Simulation summary

According to r2SCAN+rVV10, W_3 on clean monoclinic WO3(001) (lowest-energy 2D structure, lying flat) (remark: may include a change of the surface itself; an atom lies within the surface; the flat form may be barely stable, or a saddle; the flat form isn't level) has a shortest W-W distance within the cluster of 2.42 Å, a shortest distance to a surface O atom of 1.90 Å, a net Bader charge on the cluster of 4.17 e, a net Hirshfeld spin moment on the cluster of 0.3 μB and an adhesion energy against the free cluster frozen in this shape (positive if bound) of 11.79 eV.